DFT results

breakup of the free WBr⁺ molecular ion into atomic tungsten and Br⁺ by ωB97M-V//ωB97X-D3(BJ) (remark: not checked against measurements; includes a large, rough spin-orbit shift; a ground state's spin is unsure) => ΔE of dissociation at 0 K 7.49 eV